Simulation summary

When gaseous MoBr2(CO)3 (name: dibromotricarbonylmolybdenum) is calculated with B2GP-PLYP-D3(BJ)//ωB97X-D3(BJ) (remark: a ground state's spin is unsure), the singlet–triplet electronic energy gap (E$_{T}$ − E$_{S}$) is 0.21 eV. We ran r2SCAN ΔSCF on r2SCAN+rVV10 geometries on a surface Ga atom (bonded to 5 O; 4.3 Å below the adsorbate-free surface's top heavy atom) beside intact adsorbed SiF4 on amorphous InGaZnO$_{4}$ with a surface OH density of 6.9 nm⁻² (surface concentration Γ = 0.86 nm⁻²) (remark: its lab check passed, but had no case like this; one small patch, and a learned potential made the glass; the surface is metastable, as it has a lower form; a bond of the surface opens) and found that its binding energy offset of the gallium 2p3/2 photoemission peak from the substrate's own peak is 0.22 eV, its initial-state contribution to the Ga 2p3/2 core-level shift relative to the substrate peak is 0.05 eV and its Ga 2p3/2 XPS shift due to final-state effects, measured from the substrate's own peak is 0.17 eV. We ran r2SCAN+rVV10 on (La, Al) co-substituted perovskite CaTiO$_{3}$ (2 La on Ca sites and 2 Al on Ti sites per 8 formula units) (space group P1, single quasi-random configuration, relaxed stress-free cell) (remark: not checked against measurements) and found that its effective coordination number (ECN) of calcium is 8.3, its largest deviation of Ca from its ideal lattice site is 0.24 angstrom, its mean Ti–X distance (X = bonded atom) is 1.944 angstrom, its minimum Ti bond distance d$_{min}$ is 1.876 angstrom, its effective coordination number (ECN) of titanium is 5.9 and its largest deviation of Ti from its ideal lattice site is 0.08 angstrom. We ran harmonic transition-state theory on RPBE//rev-vdW-DF2 on the reaction SiI2N(C(CH3)(NCH3))(CH3)* → Me-amd* + SiI2* on Ni-terminated δ-Ni2Si(100) (axes b < a < c) (Me-amd: N,N'-dimethylacetamidinate) (remark: the barrier may be too low, as DFT didn't follow the whole path) and found that its log10 k$_{fwd}$ (s⁻¹) at 200 °C is 11.4, its log10 k$_{fwd}$ (s⁻¹) at 300 °C is 11.7 and its log10 k$_{fwd}$ (s⁻¹) at 400 °C is 11.9. We ran PBE0-D3(BJ)/SMD//B3LYP-D4 on the aqueous cleavage of the Si-O bond of Si(CH2SiH3)(OH)2-OSiH3 (a cluster model of a low-k film or a silane's monolayer) by F⁻ (3 further explicit waters, etchant at 1 mol/L, associative path) (remark: this method missed its lab check) and found that its Δ‡G at 25 °C (greatest increase from the reactants or any preceding local minimum) is 68.7 kJ/mol and its log10 of the Eyring rate constant per bond (s⁻¹) at 25 °C and 1 M etchant is 0.8. We ran rev-vdW-DF2 on the bond scission of adsorbed CH$_{2}$NC(CH$_{2}$)N that gives CH$_{2}$CN* and CH$_{2}$N* on the Si-terminated (111) surface of NiSi$_{2}$ (remark: not checked against measurements) and found that its energy change of the surface reaction, each species adsorbed on its own is 0.48 eV. When H migration (outward) at Al$_{3}$Ta(110) (Al termination) (θ_H = 1.4 nm⁻², IS: lowest subsurface minimum at depth ≤ 2.15 Å, FS: lowest on-surface minimum, tunneling factor omitted) is calculated with RPBE + harmonic transition-state theory on rescaled rev-vdW-DF2 geometries and vibrations (remark: not checked against measurements), the log10 of the rate coefficient in 1/s at 200 °C is 9.9, the log10 of the rate coefficient in 1/s at 300 °C is 10.5 and the log10 of the rate coefficient in 1/s at 400 °C is 10.9. We ran r2SCAN-D4//PBE0-D3(BJ) on the gas-phase reaction AlEt2Cl + NH3 → AlEtCl(NH2) + C2H6 (remark: not checked against measurements) and found that its ΔH$_{rxn}$ at 298 K is -105.7 kJ/mol. We ran r2SCAN+rVV10 on tetragonal (P42/nmc) HfO$_{2}$ doped with 6.25 at.% Ti (cation basis) (in-plane lattice fixed to the polar phase's (001) plane at -1% biaxial strain, most stable orientation of this phase, one Hf$_{30}$Ti$_{2}$O$_{64}$ special quasirandom structure) (remark: the tetragonal cell is distorted, and is tetragonal only on average) and found that its mean atomic charge of Ti from Bader analysis is 2.36 e, its mean atomic charge of Hf from Bader analysis is 2.73 e and its mean atomic charge of O from Bader analysis is -1.35 e. We ran r2SCAN-D4//PBE0-D3(BJ) on the gas-phase reaction Hf(CF3)(NMe2)3 → Hf(CF3)(NMe2)2 + NMe2 (remark: not checked against measurements; a species has a lower, rearranged form) and found that its bond dissociation enthalpy at 298 K is 387.4 kJ/mol. We ran PBE0-D3(BJ)/SMD//B3LYP-D4 on hydrolytic cleavage of the germanium–silicon bond of the SiGe model compound GeH(SiH$_{3}$)(OH)-SiH$_{3}$ by H2O in an aqueous medium (3 further explicit waters, in pure water, a second alternative to the lowest path found, direct path with no adduct) (remark: this method missed its lab check; ωB97M-V's barriers for Ge and SiGe are far above those from measured etch rates) and found that its Δ‡G at 25 °C (greatest increase from the reactants or any preceding local minimum) is 161.7 kJ/mol. When the reaction 23 Mo(s) + Mo(CH2CHCHCH2)3(g) → 12 Mo2C(s) + 9 H2(g) is calculated with r2SCAN+rVV10//rev-vdW-DF2 (remark: this method missed its lab check, putting depositions too far uphill), the electronic reaction energy ΔE$_{r}$ is -6.87 eV, the thermodynamic driving force as ΔG of reaction at 200 °C, each gas at 1 bar is -13.52 eV, the thermodynamic driving force as ΔG of reaction at 300 °C, each gas at 1 bar is -14.46 eV and the thermodynamic driving force as ΔG of reaction at 400 °C, each gas at 1 bar is -15.43 eV. When the reaction Si-O + H2O → Si-OH + H-O of one molecule with one Si-O bond in amorphous Zn$_{2}$SiO$_{4}$ network (on average for 3 bonds taken as representative) is calculated with rev-vdW-DF2 on r2SCAN+rVV10 geometries (remark: barely checked against measurements; a learned potential made the glass; probably about 0.2 eV too low, to judge by coupled cluster on molecules; the search is unsure in glasses with a metal; at some sites the attacked bond doesn't fully break; at some sites it includes a lasting rearrangement of the glass), the transition state energy E$_{TS}$ (referenced to the free gas and pristine glass) is 1.36 eV. When a two-atom system of uncharged Y and Nb in free space (lowest state identified, spin-unrestricted SCF) is calculated with scalar-relativistic MP2 (remark: unlike r2SCAN's), the number of excess majority-spin electrons at a distance of 0.3 Å is 2, the number of excess majority-spin electrons at a distance of 1.3 Å is 2, the number of excess majority-spin electrons at a distance of 1.4 Å is 2, the number of excess majority-spin electrons at a distance of 1.5 Å is 2 and the number of excess majority-spin electrons at a distance of 1.6 Å is 2. When the decomposition of chemisorbed or physisorbed C$_{2}$H$_{4}$ to surface-bound CH$_{2}$CH and H on Al/Ni-terminated NiAl(110) is calculated with r2SCAN+rVV10//rev-vdW-DF2 (remark: the same calculation in rev-vdW-DF2 missed its lab check), the barrier height from the adsorbed reactant to the transition state is 0.80 eV and the E$_{TS}$ relative to the gas-phase reactant is 0.15 eV. We ran B2GP-PLYP-D3(BJ)//ωB97X-D3(BJ) on the H⁻ + GaH⁺ ion-pair channel of gas-phase GaH$_{2}$ under electron impact (remark: not checked against measurements) and found that its thermochemical threshold at 0 K is 9.48 eV.